DFT results

* the reaction AlH(N(CH3)3)* → Al(N(CH3)3)* + H* on Al-terminated θ-CuAl2(001): rev-vdW-DF2 (remark: this method puts whole depositions too far uphill) reaction energy at infinite separation of the adsorbed species 0.16 eV
* Ca/Ta co-doped rocksalt AlN with 25% Ca and 12.5% Ta on the cation sites, zero external stress, random alloy modelled by one Al<sub>30</sub>Ca<sub>12</sub>Ta<sub>6</sub>N<sub>48</sub> SQS: LDA (remark: the same calculation in HSE06 missed its lab check) calculated electronic band gap (counting any defect levels) 1.29 eV
* vapor-phase ligand metathesis of WCl<sub>6</sub> with AlI<sub>3</sub> giving WCl<sub>5</sub>I and AlClI<sub>2</sub>: PW6B95-D3(BJ)//ωB97X-D3(BJ) (remark: not checked against measurements) enthalpy of activation at 298 K (singlet pathway, from separated reactants) 2.1 kJ/mol
* Si(111), with one H on each top Si atom, etch step H2O2(g) → H2O (near the surface, with no covalent bond to it) + O (on its neighbour Si and the site's own Si), with the surface's Si-Si (the named bond) parted (the first reaction of H2O2 near the Si-Si back bond of (*Si)3SiF), 1.15 nm² cell: rev-vdW-DF2//r2SCAN+rVV10 (remark: r2SCAN+rVV10 missed its lab check on barriers; another bond may react more easily) barrier height measured from the adsorbed state 0.62 eV, transition-state energy relative to the separated reactants 0.38 eV, reverse barrier 4.94 eV, maximum energy climb along the reaction path, from any state to a later one 0.62 eV